First-principles data

[r²SCAN] Li19Cu2Zn3Si8 in R3m, No. 160: width of the hyperbolic energy window = 0.00 eV, CIELAB chroma = 9, L* = 64, a* = 1, b* = -9, smallest principal plasma frequency ħω_p = 0.84 eV
[r²SCAN] Al5SiP4 in R3m, No. 160: width of the hyperbolic energy window = 0.45 eV, CIELAB chroma = 9, L* = 51, a* = -1, b* = -9, smallest principal plasma frequency ħω_p = 0.18 eV
[r²SCAN+rVV10] Ba3LaZr2Ti2N8 in Pm, No. 6: width of the hyperbolic energy window = 0.00 eV, CIELAB chroma = 6, L* = 55, a* = -1, b* = -6, smallest principal plasma frequency ħω_p = 1.44 eV
[r²SCAN] InBi in I41md: width of the hyperbolic energy window = 0.00 eV, CIELAB chroma = 1, L* = 89, a* = 1, b* = -1, smallest principal plasma frequency ħω_p = 4.45 eV
[r²SCAN+rVV10] ZnIn2Mo3N6 in R3m, No. 160: width of the hyperbolic energy window = 0.18 eV, CIELAB chroma = 4, L* = 69, a* = -4, b* = 0.0, smallest principal plasma frequency ħω_p = 1.06 eV
[r²SCAN] Zr3Nb2 in R-3m, No. 166: width of the hyperbolic energy window = 0.00 eV, CIELAB chroma = 2, L* = 77, a* = 2, b* = -1, smallest principal plasma frequency ħω_p = 3.97 eV
[r²SCAN] perovskite LaNiO3 in R-3c, No. 167: width of the hyperbolic energy window = 0.00 eV, CIELAB chroma = 10, L* = 57, a* = 0.00, b* = 10, smallest principal plasma frequency ħω_p = 3.00 eV
[r²SCAN] CaPd2In in Fm-3m, No. 225: width of the hyperbolic energy window = 0.00 eV, CIELAB chroma = 17, L* = 80, a* = 4, b* = 17, smallest principal plasma frequency ħω_p = 6.90 eV
[r²SCAN] 1T-TaSe2 in P-3m1, No. 164: width of the hyperbolic energy window = 0.46 eV, CIELAB chroma = 24, L* = 67, a* = 8, b* = 23, smallest principal plasma frequency ħω_p = 2.60 eV
[r²SCAN+rVV10] Ga4Hf4N4S3 in P-3m1, No. 164: width of the hyperbolic energy window = 0.48 eV, CIELAB chroma = 25, L* = 72, a* = 3, b* = 25, smallest principal plasma frequency ħω_p = 0.17 eV
[r²SCAN] Tb2Au2Sn in P4/mbm, No. 127: width of the hyperbolic energy window = 0.00 eV, CIELAB chroma = 5, L* = 82, a* = 0.00, b* = 5, smallest principal plasma frequency ħω_p = 3.16 eV
[r²SCAN] C54 TiSi2: width of the hyperbolic energy window = 0.00 eV, CIELAB chroma = 4, L* = 75, a* = -1, b* = 3, smallest principal plasma frequency ħω_p = 5.07 eV
[r²SCAN] Sc3Si5 in P-62m: width of the hyperbolic energy window = 0.00 eV, CIELAB chroma = 5, L* = 79, a* = 1, b* = -5, smallest principal plasma frequency ħω_p = 3.25 eV
[r²SCAN] LaCu2Sn2 in P4/nmm, No. 129: width of the hyperbolic energy window = 0.00 eV, CIELAB chroma = 2, L* = 77, a* = 0.00, b* = 2, smallest principal plasma frequency ħω_p = 3.61 eV
[r²SCAN] Ta2Zn3Al14Si in R-3m, No. 166: width of the hyperbolic energy window = 0.00 eV, CIELAB chroma = 1, L* = 90, a* = 0.00, b* = 1, smallest principal plasma frequency ħω_p = 4.14 eV
[r²SCAN] TiW5Re4 in R-3m, No. 166: width of the hyperbolic energy window = 0.00 eV, CIELAB chroma = 3, L* = 76, a* = 1, b* = -3, smallest principal plasma frequency ħω_p = 4.13 eV
[r²SCAN] VO2(B): width of the hyperbolic energy window = 0.08 eV, CIELAB chroma = 13, L* = 46, a* = 12, b* = -5, smallest principal plasma frequency ħω_p = 0.66 eV
[r²SCAN] Co2AlSi in Fm-3m, No. 225: width of the hyperbolic energy window = 0.00 eV, CIELAB chroma = 7, L* = 67, a* = -1, b* = -6, smallest principal plasma frequency ħω_p = 5.75 eV
[r²SCAN] Mg6GeAsN2 in Fm-3m, No. 225: width of the hyperbolic energy window = 0.00 eV, CIELAB chroma = 12, L* = 55, a* = 0.00, b* = -12, smallest principal plasma frequency ħω_p = 2.70 eV
[r²SCAN] LaYNi4As4 in P4/mmm, No. 123: width of the hyperbolic energy window = 0.00 eV, CIELAB chroma = 7, L* = 73, a* = 6, b* = 5, smallest principal plasma frequency ħω_p = 4.11 eV
[r²SCAN] Mg7Si2B10 in Pmn21: width of the hyperbolic energy window = 0.19 eV, CIELAB chroma = 8, L* = 74, a* = 8, b* = 1, smallest principal plasma frequency ħω_p = 1.59 eV
[r²SCAN] Mg3Zr9C2N10 in P31m, No. 157: width of the hyperbolic energy window = 0.29 eV, CIELAB chroma = 7, L* = 59, a* = 1, b* = -7, smallest principal plasma frequency ħω_p = 1.13 eV
[r²SCAN] Ta8CN7 in Fm-3m: width of the hyperbolic energy window = 0.00 eV, CIELAB chroma = 2, L* = 94, a* = 1, b* = 1, smallest principal plasma frequency ħω_p = 7.89 eV
[r²SCAN] SrZn3Al2 in P6/mmm, No. 191: width of the hyperbolic energy window = 0.00 eV, CIELAB chroma = 3, L* = 85, a* = 1, b* = -3, smallest principal plasma frequency ħω_p = 5.22 eV